At the r2SCAN+rVV10 level, a surface O atom (bonded to H and Si, and to La of the adsorbate; level with the adsorbate-free surface's top heavy atom) beside the adsorbed product of the step O-La(C5H5)2* + O3 → O-La(C5H5)(C5H5O3)* (earlier: LaCp3 binds at O-H and loses Cp as CpH) on α-cristobalite SiO2(101) with 4.9 single silanols per nm² (coverage 0.61 per nm²) (remark: the product may have lower forms) shows an internuclear distance of the oxygen-hydrogen bond of 0.97 angstrom, an internuclear distance of the oxygen-silicon bond of 1.64 angstrom and a surface–adsorbate O–La bond length of 2.78 angstrom.

At the r2SCAN+rVV10 level, a surface O atom (bonded to H and 3 Y; 0.6 Å below the adsorbate-free surface's top heavy atom) beside reacted hexafluoroacetylacetone (enol) (split into C5HF6O2 (on Y) and H (on O)) on hydroxyl-terminated bixbyite Y₂O₃(111) with 3.1 bridging OH groups per square nanometer (θ = 0.52 nm⁻²) (remark: other products may be lower) shows an internuclear distance of the oxygen-hydrogen bond of 0.96 angstrom, a shortest O–Y bond of 2.34 angstrom and a longest O-Y bond distance of 2.49 angstrom.

According to r2SCAN+rVV10, a surface O atom (bonded to H and Ta, and to Al of the adsorbate; 0.8 Å below the adsorbate-free surface's top heavy atom; one of 2 alike) beside the adsorbed product of the step O-H* + AlCl3 → O-AlCl2* + HCl on a-Ta₂O₅ (4.7 OH/nm²) (θ = 0.79 nm⁻²) (remark: one small patch, and a learned potential made the glass; the surface is metastable, as it has a lower form; the product may have lower forms) has an internuclear distance of the oxygen-hydrogen bond of 0.96 angstrom, an internuclear distance of the oxygen-tantalum bond of 2.08 angstrom and a surface–adsorbate O–Al bond length of 1.87 angstrom.

According to r2SCAN+rVV10, a surface O atom (bonded to H and 2 Al, and to Ni of the adsorbate; donating 2 H bonds to O; level with the adsorbate-free surface's top heavy atom; one of 2 alike) beside the adsorbed product of the step O-H* + NiCp2 → O-Ni(C5H5)* + CpH on hydroxyl-terminated α-Al₂O₃(0001) at a bridging OH coverage of 15.3 nm⁻² (θ = 0.73 nm⁻²) (remark: the product may have lower forms) has an internuclear distance of the oxygen-hydrogen bond of 0.98 angstrom, a shortest O–Al bond of 1.83 angstrom, a longest O-Al bond distance of 2.03 angstrom, a surface–adsorbate O–Ni bond length of 2.11 angstrom and a minimum hydrogen–acceptor distance in hydrogen bonds donated to oxygen of 1.98 angstrom.

At the r2SCAN+rVV10 level, an O atom (in C2H7O3Sn; bonded to H and Sn) of the adsorbed product of the step O-Sn(OMe)3* + H2O → O-Sn(OH)(OMe)2* + MeOH (earlier: Sn(OMe)4 monomer binds at O-H and loses OMe as MeOH) on a-InGaZnO₄ (6.9 OH/nm²) (θ = 0.86 nm⁻²) (remark: one small patch, and a learned potential made the glass; the surface is metastable, as it has a lower form; the product may have lower forms) shows an internuclear distance of the oxygen-hydrogen bond of 0.96 angstrom, an internuclear distance of the oxygen-tin bond of 1.95 angstrom and a Δz above the uppermost heavy atom of the adsorbate-free surface of 2.7 angstrom.

At the r2SCAN+rVV10 level, an O atom (bonded to H and C, and to Pd of the surface) of intact adsorbed EtOH on pristine palladium (111) substrate (θ = 0.95 nm⁻²) shows an internuclear distance of the oxygen-hydrogen bond of 0.97 angstrom, an internuclear distance of the oxygen-carbon bond of 1.45 angstrom, an adsorbate–surface O–Pd bond length of 2.30 angstrom and a Δz above the uppermost heavy atom of the adsorbate-free surface of 2.3 angstrom.